polar Pca2_1 HfO₂(001) slab between the Ta faces of two TaC(111) electrodes shorted together, d = 8 cation planes, B1-phase TaC strained to be commensurate with the film, one domain, abrupt junctions, P referred to the cubic fluorite parent phase; PBEsol with a finer k-mesh on r²SCAN+rVV10 geometries (remark: the same calculation in r2SCAN+rVV10 missed its lab check; includes any change in the interface's bonding); change in electron Schottky barrier height on polarization reversal (P away from minus toward the electrode) -0.56 eV
α-cristobalite SiO2(101) with 4.9 single silanols per nm², band of the C-C stretch of CH bonded to two C and Ru (mixed with the bend of CH bonded to two C and Ru; the lower in wavenumber of 2 such; 2 modes per cell) at the reacting site after the step O-H* + Ru(EtCp)(dmpd) → O-Ru(EtCp)* + Hdmpd (dmpd = 2,4-dimethylpentadienyl), 1.6 nm² cell; PBEsol (remark: such values missed their lab check in r2SCAN+rVV10; the product may have lower forms); harmonic vibrational frequency (intensity-weighted average) 1342 cm⁻¹
the reaction MoCp(CO)2(NO)* → Mo(cyclo[CCHCHCHCH])(CO)2(NO)* + H* on Mo(110); harmonic transition-state theory on optB88-vdW//rev-vdW-DF2 (remark: the same calculation in rev-vdW-DF2 missed its lab check on barriers; a ligand is bound by another atom than usual; it probably has a faster way to split); log10 k_b (s⁻¹ per site, unit coverages) at 300 °C -6.6
Ir(111) with subsurface interstitial O, O areal density 1.7 nm⁻², energetically preferred site in the top 2.15 Å of the solid; rev-vdW-DF2; lowest of the three vibrational frequencies of O (host atoms fixed) 400 cm⁻¹; wavenumber ν̃ of the second highest of three localised oxygen vibrations in a static lattice 614 cm⁻¹; vibrational wavenumber of O in the frozen host (highest of its three modes) 615 cm⁻¹
sapphire (alumina), Si replacing O, 1E20 defects/cm3 of charge +4, Si shifted off its lattice site (interstitial-like, adjacent vacancy), no phonon scattering by carriers, direction-averaged; r²SCAN + T-matrix and Boltzmann transport (remark: this method missed its lab check on dopants that give free carriers; the defect's scattering is probably a little low); k_L (T = 300 K, boundary scattering length 20 nm) 9.29 W/(m K); k_L (T = 300 K, boundary scattering length 100 nm) 13.8 W/(m K); k_L (T = 300 K, boundary scattering length 1000 nm) 20.3 W/(m K)
pyridine adsorbed on β-Si3N4(0001) with 6.0 NH2 and 6.0 NH per nm², coverage 0.67 per nm², intact; rev-vdW-DF2//r²SCAN+rVV10 (remark: not checked against measurements); adsorption energy (negative if bound) -0.35 eV
extra Na atom in ordinary-density amorphous SiO₂ built by bond switching, charge q = 0, average of all cells; r²SCAN+rVV10 on r²SCAN geometries (remark: not checked against measurements; the glass is a bond-switching model; charge or spin leaves the guest in some cells); barrier for 10 Å migration out of its deepest site 0.30 eV
niobium arsenide (NbAs) (space group I4₁md, No. 109), freestanding [110]-oriented nanowire, 0.43 nm in diameter,, modeled as a periodic Nb₂As₂ cell of 4 atoms; r²SCAN (remark: magnetic here, unlike the bulk, perhaps spuriously); mean bond-length relaxation (d_relaxed − d_ideal)/d_ideal from the ideal cut -3.6 %; maximum transverse internuclear separation d_max in the wire 3.2 Å
an extra In atom in amorphous SiO2 of ordinary density, built by bond switching, charge +1, mean over cells; r²SCAN (remark: the glass is a bond-switching model); Bader charge on the indium (In) atom before migration 0.93 e; M_tot (initial state of migration) 0 Bohr magnetons; distance between In and the closest neighboring atom in the initial configuration for migration 2.79 Å; initial-state strain energy of the glass matrix for migration 0.24 eV
silicon on the Ni sublattice at the Σ3 (112)[11̄0] symmetric tilt grain boundary in NiAl with the CsCl structure, solute concentration per unit boundary area: 1.24 nm⁻²; r²SCAN + Landauer transport (remark: this method missed its lab check on pure metals' clean boundaries; may not be converged); impurity-induced excess boundary resistance (resistance × area) 0.074 fΩ m²; RA 0.365 fΩ m²; mean electron reflectance 27.6 %; Landauer conductance divided by cross-sectional area 0.7576 ×10¹⁵ S/m²
SiH3(NMe2) adsorbed on fluorinated monoclinic HfO2(-111), with 18.3 F per nm², adsorbed as the whole molecule, 0.76 per square nanometre; r²SCAN+rVV10 (remark: the surface is metastable, as it has a lower form; a bond of the surface opens); net atoms-in-molecules (Bader) charge on the adsorbate 0.20 e; vacuum level shift ΔE_vac due to adsorption -0.87 eV
bare Si(100), with buckled dimers (p(2×2)), etch step CCl4(g) → CCl (on 3 Si) + 3 Cl (each on 1 Si), with the surface's Si-Si parted (CCl4 breaking its C-Cl bond), 1.18 nm² cell; r²SCAN+rVV10; r(Cl-C) at the TS, bond broken 2.19 Å; lower bound on the imaginary frequency of the transition state 19 cm⁻¹
the reaction CH2CCHCCH* → CHCCHCCH* + H* on Al/Co-terminated CoAl(110); r²SCAN+rVV10//rev-vdW-DF2 (remark: not checked against measurements; the slab's lower magnetic state isn't used); reaction energy with each species adsorbed separately -0.47 eV
Cl dopant at the O site of amorphous Ga-Zn-O with cation ratio Ga:Zn = 1:5, mean over sites, E_F = E_CBM, vs. ½Cl₂ and ½O₂; DD-PBE0 (remark: a learned potential made the glass; not checked against measurements; some of its traps are shallow in r2SCAN, and may ionise in a larger cell); energy of formation for charge state -1 1.97 eV
the 180° domain wall on (21-30) in wurtzite ZnO, an IDB* with a kink every 2½ cells, whose step moves those kinks, at +3% biaxial strain across the polar axis; r²SCAN+rVV10 (remark: this method missed its lab check); lattice expansion perpendicular to the wall plane 6 pm
carbon-depositing step CH₃C* → CH₃* + C* on the (0001) face of ruthenium; harmonic transition-state theory on rev-vdW-DF2 (remark: this method missed its lab check on barriers; a stray imaginary mode, so a lower structure may lie near); base-10 logarithm of the forward reaction rate constant in s⁻¹ at 200 °C -1.9; base-10 logarithm of the forward reaction rate constant in s⁻¹ at 300 °C 0.7; base-10 logarithm of the forward reaction rate constant in s⁻¹ at 400 °C 2.5; log10 k_b (s⁻¹ per site, unit coverages) at 300 °C 3.1
gas-phase ion-pair dissociation e⁻ + CF₃I → CF₂I⁺ + F⁻ + e⁻; PBE0-D3(BJ)//ωB97X-D3(BJ) (remark: not checked against measurements); thermodynamic threshold energy at 0 K 9.91 eV
gaseous Co(SiCl3)(CO)4; PBE0-D3(BJ); Co-Si bond distance, center to ligand 2.268 Å; Co-C bond distance, center to ligand 1.779 Å; q_IAO of the central Co 0.57 e; Q_Bader of the central Co 0.34 e
gas-phase reaction Ta((CH₃)₃CN)(N(CH₃)₂)3 + N₂H₄ → Ta((CH₃)₃CNH)(N(CH₃)₂)3(NH₂NH); ωB97X-D3(BJ); molar reaction entropy Δ_rS at T = 298 K and p = 1 bar -197.9 J/(mol K); zero-point energy correction to the reaction enthalpy 8.7 kJ/mol
second intermediate in the aqueous cleavage of the Ge-Ge bond of Ge(GeH3)F2-GeH3 (a cluster model of germanium) by HF2⁻, 3 further explicit waters, etchant at 1 mol/L, associative path; at this point: with the bond broken and a new group on the center; ωB97M-V/SMD//B3LYP-D4; intrinsic atomic orbital partial charge on the central germanium atom 1.49 e; charge of the departing Ge atom in the intrinsic atomic orbital basis -0.38 e
the gas-phase ion-pair formation e⁻ + WO2(OH)2 → WO(OH)2⁺ + O⁻ + e⁻; ωB97M-V//ωB97X-D3(BJ) (remark: not checked against measurements); thermodynamic threshold energy at 0 K 13.30 eV
nickel disilicide (NiSi₂), B-steps, running along a close-packed direction with triangular microfacets, on the (111) surface, fluorite structure, unreconstructed, terrace ending in a whole Si-Ni-Si layer, one layer high, from the vicinal (221) surface with terraces 11.0 Å wide, second lowest-energy edge termination in PBEsol at midway chemical potentials, whose least coordinated atom is Ni with 4 neighbours, with 1 fewer Si atom per period than the crystal and its terraces would have, for the Si atom with 7 neighbours within 2.80 Å; PBEsol; z − z_bulk (z along the outward normal of the vicinal surface) 0.06 Å; mean bond strain with respect to the bulk crystal -0.3 %
tetragonal tin monoxide, Fe replacing Sn; r²SCAN+rVV10; no. of unpaired e⁻ (charge 0) 4; μ_Fe in the PAW sphere at defect charge state q = 0 3.61 Bohr magnetons
AgSb₂Y (space group P4/nmm, No. 129), after r2SCAN structural relaxation; r²SCAN; specific Sharvin conductance, (001) plane 0.125 ×10¹⁵ S/m²; specific Sharvin conductance, (100) plane 0.390 ×10¹⁵ S/m²; specific Sharvin conductance, (110) plane 0.345 ×10¹⁵ S/m²; specific Sharvin conductance, (101) plane 0.369 ×10¹⁵ S/m²; specific Sharvin conductance, (111) plane 0.334 ×10¹⁵ S/m²